DFT results

Task: estimate the LDA result for Mn3Ge (P63/mmc) (at 16 GPa).
Answer: magnetic moment 0.8 μB per atom
In experiments on Mn3Ge (D0_22, I4/mmm) at ambient pressure, the saturation moment per atom is 0.23 μB (298 K, composition Mn3.4Ge).